monoclinic HfO₂ (space group P2₁/c, no. 14), Bᵢ, charge +1, C1 symmetry, local vibrational mode: the highest of 2 | r2SCAN meta-GGA (remark: its lab check passed, but had no case like this) | ¹¹B→¹⁰B isotope shift of the harmonic frequency for the defect's B atom: 34.9 cm-1 | harmonic isotopic shift on replacing ¹⁶O with ¹⁸O at a site 1.41 Å from the defect's B: -13.6 cm-1
Ga1 In1 O4 Zn1 (space group P2/m, no. 10), Sn_Ga-Oᵢ complex, Ga and Zn ordered in rows, charge -1, Cs symmetry, local vibrational mode: the highest of 2 found about its light atoms, mainly a stretch of Sn-O | r2SCAN meta-GGA (remark: its lab check passed, but had no case like this; further local modes may be missing) | ν_harm(¹⁸O) − ν_harm(¹⁶O) for isotopic substitution of the defect O: -19.2 cm-1
low quartz (SiO₂), C_Si-Naᵢ complex, charge +1, C1 symmetry, local vibrational mode: the highest of 5, in a phonon gap | r2SCAN meta-GGA (remark: its lab check passed, but had no case like this) | ¹²C→¹³C isotope shift of the harmonic frequency for the defect's C atom: -5.4 cm-1 | harmonic isotopic shift on replacing a nearby ¹⁶O with ¹⁸O: -12.2 cm-1
4H-SiC, Cl_C-Hᵢ complex, 4H polytype, charge +1, C1 symmetry, local vibrational mode: the highest of 3, mainly a stretch of Si-H | r2SCAN meta-GGA | harmonic frequency shift on replacing the defect's hydrogen with deuterium: -657.0 cm-1 | harmonic isotopic frequency ratio ω_H/ω_D (D substituted for the H atom of the defect): 1.397
diamond cubic Si (space group Fd3̄m, no. 227), Pd_Si-Hᵢ complex, charge +1, Cs symmetry, local vibrational mode: the highest of 2, mainly a stretch of Pd-H | r2SCAN meta-GGA | harmonic frequency shift on replacing the defect's hydrogen with deuterium: -449.0 cm-1 | harmonic isotopic frequency ratio ω_H/ω_D (D substituted for the H atom of the defect): 1.408
β-Si₃N₄, Oᵢ-Oᵢ complex, charge -2, C1 symmetry, local vibrational mode: the only one found about its light atoms, an asymmetric N-N-Si stretch | r2SCAN meta-GGA (remark: the defect has a further local mode, which wasn't calculated; may lie within the host's longitudinal optical band) | harmonic wavenumber shift Δν for ¹⁵N-for-¹⁴N substitution at the defect's nitrogen atom: -20.0 cm-1 | change in harmonic vibrational wavenumber when one ¹⁴N lying 1.45 Å from the defect's nitrogen is replaced by ¹⁵N: -10.5 cm-1
α-Al₂O₃, Mg_Al-Hᵢ complex, charge +2, C1 symmetry, local vibrational mode: the highest of 3, mainly a stretch of O-H | r2SCAN meta-GGA (remark: rough, as the stretch pulls hard on its neighbours) | harmonic frequency shift on replacing the defect's hydrogen with deuterium: -848.0 cm-1 | harmonic isotopic frequency ratio ω_H/ω_D (D substituted for the H atom of the defect): 1.371 | harmonic isotopic shift on replacing ¹⁶O with ¹⁸O at a site 1.00 Å from the defect's H: -10.5 cm-1
hexagonal GaN, B_Ga-F_N complex, charge +2, Cs symmetry, local vibrational mode: the highest of 9 | r2SCAN meta-GGA | ¹¹B→¹⁰B isotope shift of the harmonic frequency for the defect's B atom: 31.2 cm-1
ordered Hf₀.₅Zr₀.₅O₂ (space group Pc, no. 7), C_O, polar orthorhombic phase, Hf and Zr in alternate (001) planes, charge +2, at a 4-fold site of O, C1 symmetry, local vibrational mode: the highest of 2, mainly a stretch of O-C | r2SCAN meta-GGA (remark: its lab check passed, but had no case like this) | ¹²C→¹³C isotope shift of the harmonic frequency for the defect's C atom: -18.4 cm-1 | harmonic isotopic shift on replacing ¹⁶O with ¹⁸O at a site 1.47 Å from the defect's C: -16.4 cm-1
hexagonal La₂O₃, Hᵢ-Hᵢ complex, charge +2, at a 4-fold site of O, C1 but nearly Cs symmetry, local vibrational mode: the 4th highest of 6, a bend or wag of H across its bond to O | r2SCAN meta-GGA | harmonic isotopic wavenumber shift for H → D substitution at both H sites of the defect: -338.0 cm-1 | harmonic H/D frequency ratio with both H atoms of the defect replaced by D: 1.405